Calculated properties

compound	case	method	remark	result
amorphous Ga2O3	O atom (bonded to 3 Ga; to 4 Ga without the defect; 2.32 Å from the defect) at an O vacancy (charge 0; the missing O was bonded to 3 Ga; nearest metals Ga at 1.7 Å, Ga at 1.7 Å, Ga at 2.1 Å, Ga at 3.1 Å and Ga at 3.2 Å)	r²SCAN	such values missed their lab check; a learned potential made the glass	oxygen-17 quadrupolar coupling C_Q 4.46 MHz; η (EFG) 0.28
the aqueous cleavage of the Si-O bond of Si(OSiH3)F2-OSiH3 (a cluster model of SiO2) by water	2 further explicit waters, in pure water, associative path	ωB97M-V/C-PCM//B3LYP-D4	this method missed its lab check	reactant-complex free energy at 25 °C, referenced to the free reactants 27.2 kJ mol⁻¹; ΔG of TS1 for Si-O bond formation at 25 °C with respect to the separate reactants 40.6 kJ mol⁻¹; free-energy difference at 25 °C (first intermediate, an adduct, minus separated reactants) 27.1 kJ mol⁻¹; Gibbs energy ΔG of transition state 2 (transfer of hydrogen) relative to the infinitely separated reactants at 25 °C 63.9 kJ mol⁻¹; Gibbs free energy change from the separated reactants to the second intermediate, an adduct, at 25 °C 51.8 kJ mol⁻¹; relative free energy ΔG of the adduct INT3 at 25 °C with the separated reactants as reference 47.3 kJ mol⁻¹
AlN	oxygen interstitial (O_i), spin magnetic moments of 1 and 0 μB in charge states +1 and 0, respectively	r2SCAN + one-dimensional multiphonon theory with HSE06 coupling	the same atoms are lower as another defect; such values missed their lab check badly, and real capture can be far faster	σp (direct multiphonon, 300 K, q = 0) 2.1e-17 cm²
the gas-phase oxidative addition Pt(CH3)2(CO)2 + Cl2 → Pt(CH3)2Cl2(CO)2	-	PW6B95-D3(BJ) on a saddle from the learned potential OrbMol-v2	not checked against measurements; DFT didn't confirm this saddle	relative electronic energy ΔE of the singlet TS (separated reactants as zero) 104.8 kJ mol⁻¹
amorphous InGaZnO_x (In/Ga/Zn molar ratio 3/2/1)	O atom (bonded to 2 In and 1 Zn; to 2 In and 2 Zn without the defect; 2.84 Å from the defect) at interstitial H (charge +1; as a hydroxyl; nearest metals Ga at 2.4 Å, Zn at 2.4 Å, Zn at 2.6 Å, In at 2.6 Å and In at 2.7 Å)	LAK on r2SCAN geometries	such values missed their lab check; a learned potential made the glass	oxygen-17 quadrupolar coupling C_Q 4.44 MHz
S on Si's site near the interface of pseudomorphic Si0.75Ge0.25 on Si(001)	d = 2.1 Å from interface 1 into Si0.75Ge0.25, NN: 4 Si	HSE	one site in one model; this method missed its lab check	thermodynamic charge-state transition energy (+1/0) from the top of the silicon valence band 0.95 eV; depth of the (+1/0) transition level below the Si conduction band edge 0.18 eV
interstitial H near the interface of SiO2 on relaxed Si0.75Ge0.25(001)	0.2 Å into the Si0.75Ge0.25 from interface 1, bonded to 2 Si at charge +1, bonded to 1 Si at charge -1, Fermi level at the VBM of Si0.75Ge0.25, against H2 molecules	r²SCAN	one site in one model; not checked against measurements	formation energy (q = +1) 0.70 eV; formation energy (q = 0) 1.36 eV
Zr substituting for Al at the Σ5 (210)[001] symmetric tilt grain boundary in CsCl-type NiAl	88-site bicrystal (narrowest width 5.7 Å, GBs 14 Å apart) with one Zr per 0.37 nm² of GB, stretched normal to the GB plane at 0 K with the lateral cell vectors frozen, strain defined with respect to the clean GB cell's length	r²SCAN	not fully relaxed	largest interstitial hole radius at 21% strain, measured to the nearest atom centre 3.1 Å; largest lateral slip between neighbouring atoms at 21% strain 3.5 Å